First-principles data

alpha-quartz SiO₂, F–F defect pair (F_O–F_O), charge -1, spin 1/2, about C1 symmetry, nucleus: F with 1 Si at 1.58 Å, part of the defect, 3.09 Å from the atom with the most spin by HSE (remark: this charge is never the stable one) -> net unpaired spin inside the atomic Voronoi polyhedron 0.000 electrons
4H-SiC (P63mc), N on C's site next to interstitial F, 4H polytype, charge +1, spin 1/2, on the quasi-cubic site of C, about Cs symmetry, nucleus: F with 2 Si at 1.63 to 2.00 Å, part of the defect, 1.95 Å from the atom with the most spin by PBEsol on HSE06 geometries (remark: this charge is never the stable one) -> net unpaired spin inside the atomic Voronoi polyhedron 0.078 electrons
m-HfO₂, Ru at an interstitial site (Ruᵢ), charge -1, spin 1/2, about C1 symmetry, nucleus: Hf with 7 O at 2.04 to 2.24 Å, 4.48 Å from the atom with the most spin by PBEsol on HSE06 geometries (remark: this charge is never the stable one) -> net unpaired spin inside the atomic Voronoi polyhedron 0.017 electrons
sinoite (Si₂N₂O), Sb incorporated on the Si sublattice (Sb_Si), charge 0, spin 1/2, about C1 symmetry, nucleus: Si with 1 O at 1.63 Å and 3 N at 1.69 to 1.72 Å, 3.07 Å from the atom with the most spin by HSE -> net unpaired spin inside the atomic Voronoi polyhedron 0.005 electrons, s-projected spin magnetization within the atom's PAW sphere -0.001 electrons, integrated d spin density inside the atomic PAW sphere 0.003 electrons
Si-I, Zn–Ge defect pair (Zn_Si–Ge_Si), charge +1, spin 3/2, about C3v symmetry, nucleus: Si with 4 Si at 2.35 to 2.36 Å, 3.82 Å from the atom with the most spin, mean of 3 alike by PBEsol on HSE06 geometries (remark: the ground state is unsure; probably depends on the cell's size; sensitive to the k-mesh) -> net unpaired spin inside the atomic Voronoi polyhedron 0.036 electrons
β-Si₃N₄, Si vacancy (V_Si), charge 0, spin 1, about Cs symmetry, nucleus: Si with 4 N at 1.73 to 1.74 Å, 4.38 Å from the atom with the most spin, mean of 2 alike by DD-PBE0 on HSE06 geometries -> net unpaired spin inside the atomic Voronoi polyhedron 0.002 electrons